Simulation summary

GdNiCuZnGa2 (Cmcm)
functional: r2SCAN+rVV10
remark: the magnetic order is undecided
net magnetic moment: 1.24 μB/atom

barium thallium oxide Ba3TlO (Pm-3m)
functional: DFT (PBE)
density: 6.22 g/cm³
energy above competing phases: -12 meV/atom
cohesive energy: 3.36 eV/atom
states at Fermi level: 1.20 per eV per atom

buetschliite (K2Ca(CO3)2)
functional: hybrid DFT (HSE06)
theoretical least direct gap: 6.35 eV

ordered Cs0.5Na0.5GaTe2 (C222)
functional: HSEsol
formation energy: -0.67 eV/atom

intermetallic Pd2Au7In3 (P4/mmm)
functional: DFT (r2SCAN)
shear modulus: 32 GPa
Young's modulus: 88 GPa

ruthenium boride RuB3 (P-6m2)
functional: linear response in PBEsol
electron-phonon coupling λ: 0.54

CoMnFeO3F (Pnma)
functional: r2SCAN+U
largest atomic moment: 4.16 μB
magnetisation: 0.29 T
lead of parallel spins over the best other order: -91.9 meV per magnetic atom

SrBeP4O12 (C2)
functional: hybrid DFT (HSE06)
volume: 14.8 Å³/atom

intermetallic Li3BaCd (Cm)
functional: DFT (r2SCAN)
density: 3.14 g/cm³
cohesive energy: 1.68 eV/atom
states at Fermi level: 0.52 per eV per atom

lithium nickel germanide Li3Ni5Ge2 (R-3m)
functional: DFT (r2SCAN)
net magnetic moment: 0.15 μB/atom

Ag3Cr2P2S10 (Cm)
functional: r2SCAN+rVV10
formation energy: -0.40 eV/atom

intermetallic HfTi2 (P6/mmm)
functional: DFT (r2SCAN)
bulk modulus: 116 GPa

copper magnesium oxide Cu2MgO4 (I4_1/a), element: Li
functional: DFT (r2SCAN)
mean voltage of filling it with Li: 2.72 V
capacity on filling it with Li: 121 mAh/g

cesium manganese chloride Cs3MnCl5 (I4/mcm)
functional: r2SCAN+U+rVV10
remark: the magnetic order is undecided
largest atomic moment: 4.30 μB
magnetisation: 0.00 T
lead of parallel spins over the best other order: 0.0 meV per magnetic atom

vanadium gallium boride V3GaB4 (P-6m2)
functional: DFT (PBE)
formation energy: -0.68 eV/atom

lithium nickel chromium fluoride LiNiCrF6 (P4_2nm)
functional: DFT (PBE)
density: 3.86 g/cm³
energy above competing phases: -11 meV/atom
cohesive energy: 4.36 eV/atom

Na2MnCl5 (C2/m)
functional: r2SCAN+U
density: 2.23 g/cm³
energy above competing phases: 16 meV/atom

MgThTeO6 (P312)
functional: DFT (r2SCAN)
formation energy: -2.59 eV/atom

rubidium iron chloride Rb2FeCl4 (I4/mmm), double counting: following, kelvin: 600
functional: PBEsol+DMFT at 600 K, paramagnetic
gap of the paramagnet by DMFT: 4.0 eV
paramagnet's largest lasting local moment along one axis by DMFT: 3.9 μB
largest instantaneous local moment along one axis by DMFT: 3.88 μB

CaPoO3 (P63)
functional: DFT (r2SCAN)
formation energy: -1.90 eV/atom

Cs2CdFe(CN)6 (Fm-3m)
functional: r2SCAN+rVV10
volume: 18.9 Å³/atom

intermetallic BaCd2Bi2 (Pnma)
functional: DFT (r2SCAN)
volume: 33.8 Å³/atom

cesium lanthanum iodide Cs3LaI6 (P4_2/m)
functional: r2SCAN+rVV10
volume: 48.0 Å³/atom

lanthanum copper magnesium sulfide LaCuMgS3 (Cmcm)
functional: hybrid DFT (HSE06)
theoretical least direct gap: 2.27 eV

3R delafossite YCuO2
functional: DFT (r2SCAN)
bulk modulus: 128 GPa

strontium iron oxide Sr3Fe3O8 (Cm)
functional: r2SCAN+U+rVV10
largest atomic moment: 3.82 μB
magnetisation: 0.27 T
lead of parallel spins over the best other order: -144 meV per magnetic atom

rhenium tetrafluoride (I4/mmm)
functional: r2SCAN+rVV10
largest atomic moment: 1.33 μB
magnetisation: 0.00 T
lead of parallel spins over the best other order: -178.8 meV per magnetic atom

strontium metasilicate (Pbcm)
functional: r2SCAN+rVV10
formation energy: -3.25 eV/atom
experiment: SrSiO3 (C2/c): formation enthalpy -371.2 kcal/mol (single crystal, 298 K)

niobium molybdenum silicide NbMoSi4 (P6_422)
functional: DFT (r2SCAN)
bulk modulus: 201 GPa

intermetallic MgAuGa (F-43m)
functional: DFT (r2SCAN)
shear modulus: 21.9 GPa
Young's modulus: 60 GPa

intermetallic NaSrBi (F-43m)
functional: DFT (PBE)
density: 4.47 g/cm³
cohesive energy: 2.43 eV/atom

Lu4Ni3 (I-43d)
functional: DFT (r2SCAN)
volume: 19.9 Å³/atom